Task: estimate the DFT (PBEsol) result for intermetallic NiFe (11-20) (R-3m, No. 166) (7.4-Å-thick slab).
Answer: work function 4.3 eV

Task: estimate the SevenNet-l3i5+D3(BJ) (machine-learned potential) result for AlGa2In2Y3N8 (C222, No. 21).
Answer: highest Γ-point phonon frequency of the simulation cell 675.6 cm^-1

Q: What does RPBE give for intermetallic VCo2Sn (110) (Fm-3m, No. 225) (6.4-Å-thick slab)?
A: The magnetic moment per atom is 0.4 μ_B/atom.

Task: estimate the optB86b-vdW result for tetragonal SnP (100) (11.6-Å-thick slab) (remark: doubtful: it includes the strain energy of another functional's geometry).
Answer: specific surface energy 0.7 J/m2